With r2SCAN, we obtain for the (100) surface of Mn3Co4Al [Im-3m] an E_surf of 2.3 J/m^2. Calculations on the (1 0 -1) face of NaLiHgGe [P-1, No. 2] with r2SCAN+rVV10 yield an E_surf of 0.4 J/m^2.